Within PET-MAD, by classical dynamics, Ca2LaNbO6 in R3 (element: O, temperature: 1200, vacancies: 2) is found to have an activation energy for O diffusion with 2% O vacancies from MD with a universal potential of 0.64 eV.